Simulation summary

Meep, on r²SCAN+rVV10 predicts that orthorhombic SrRhBi (Pnma) has a wire grid polarizer contrast ratio at 365 nm of 21.5 dB and a WGP transmission T (λ = 365 nm) of 67 %.